* 4-atom tantalum nucleus on the surface of monolayer WS₂, most stable structure located, not reacted with the substrate: r²SCAN+rVV10 (remark: this method missed its lab check; a much lower form may have been missed; rests on an intact structure that is metastable against reacting with the surface; the program warned about an electronic state) splitting energy into 2-atom + 2-atom adsorbed clusters 6.29 eV